Computed values

With r2SCAN, we obtain for an O atom (bonded to 1 In and 2 Ga; 2.82 Å from the defect) at an O vacancy (charge 0; the missing O was bonded to 1 In and 2 Ga; nearest metals Ga at 1.5 Å, In at 1.6 Å, Ga at 2.6 Å, Ga at 3.3 Å and In at 3.4 Å) in amorphous In-Ga oxide (In:Ga = 1:1) (remark: such values missed their lab check; a learned potential made the glass) a quadrupole coupling C_Q of ¹⁷O of 5.61 MHz and a field-gradient asymmetry η of 0.34. With r²SCAN ΔSCF on r²SCAN+rVV10 geometries, we obtain for a C atom (in C2H3O2; bonded to 3 H and C) of reacted acetic acid (split into C2H3O2 (on Al) and H (on O)) on bare amorphous Al2O3 (coverage 0.90 per nm²) (remark: one small patch, and a learned potential made the glass; other products may be lower) a core-level C 1s binding energy (from the vacuum level of the adsorbate-free surface, calibrated to one measured line) of 291.04 eV. Calculations on interstitial Pt in GaAl3P4 (P-43m) (an ordered alloy) with HSE06 (remark: a lower state may be missing; this method missed its lab check) yield a lowest stable charge of 0.00 e. Calculations on the Si_{Hf}–Si_{Hf} pair in monoclinic hafnia (P2_1/c, #14) (charge +1, spin 1/2, about C1 symmetry, nucleus: O with 3 Hf at 2.06 to 2.18 Å, 2.56 Å from the atom with the most spin) with PBEsol on HSE06 geometries yield an isotropic ¹⁷O hyperfine coupling a of -5.35 MHz, an axial ¹⁷O hyperfine coupling b (A∥ = a + 2b) of -3.29 MHz, a quadrupole coupling eQVzz/h of ¹⁷O of -1.11 MHz and a net spin on the atom (in its Voronoi cell) of 0.020 electrons.